Simulation summary

Formula & Space group & System & Method & Remark & Result \\
\hline
Sc2ZrPd3(110) slab & P4/mmm & 6.8 Å film & optB88-vdW & - & electronic DOS in a window of about ±0.2 eV centered on the Fermi energy 0.853 states/eV per atom \\
NbWS3Se & - & S_Se^{0} center in a sheet, 36-atom cell, from the pure elements & HSE06 hybrid DFT & doubtful: it includes the strain energy of another functional's geometry & formation enthalpy -0.30 eV \\
HgZn2S3 & Cm & Sb_S center (next to 2 Hg and 2 Zn), 1 in 15 & DFT-LDA & doubtful: the moment doesn't fit the electron count, so bands are partly filled on this k-mesh & theoretical largest eigenvalue gap in the neighborhood of the Fermi level 0.371 eV; theoretical energy separation between the highest filled and lowest empty states 0.000 eV \\
Be4Si4SbNAs6 & P1 & - & MS-PBEl & doubtful: the gap is so narrow that the bands may be inverted & conduction-band effective mass 0.27 m_e \\
MgHfZn11 & P-1 & Al_Zn center (next to 10 Zn), 1 in 22 & HSE06 hybrid DFT & - & ΔE_sub 0.18 eV \\
MnGaSi & I4/mmm & Mn_Ga^{0} center, 30-atom cell & r2SCAN meta-GGA & - & electronic DOS in a window of about ±0.4 eV centered on the Fermi energy 0.507 states/eV per atom; spin polarisation in the vicinity of the Fermi level -5.00 %; cell spin magnetic moment 4.827 μB; maximum local spin moment 3.933 μB \\
MgPd2As(001) slab & Cmcm & 14.4 Å film & v2-sregTM & - & E_vac − E_F 4.12 eV \\
NiCu3 & Pmmn & - & r2SCAN+rVV10 & - & electronic DOS in a window of about ±0.2 eV centered on the Fermi energy 0.423 states/eV per atom \\